Compound, Space group, Case, Functional, Result
zuktamrurite (iron diphosphide), -, absolute temperature 300 K, r2SCAN, cubic anharmonic force as a percentage of the harmonic force at classical thermal displacements 11; percent 4-phonon contribution to τ⁻¹ of heat-carrying phonons 6; 100 × κC/(κP + κC) 0.00
SrLaAgTe2S, Cmcm, -, r2SCAN + spin-orbit coupling, intrinsic Seebeck coefficient at 600 K -28 uV/K; intrinsic Seebeck coefficient at 900 K -48 uV/K